Computed values

When in-plane diffusion of Zn in the Σ = 7 (321)[-111] symmetric tilt grain boundary of Rh (fcc) is calculated with RPBE (remark: the same calculation in r2SCAN missed its lab check; may depend on the cell's width), the barrier to zinc migration by an interstitial or interstitialcy mechanism along [1-45] is 1.41 eV.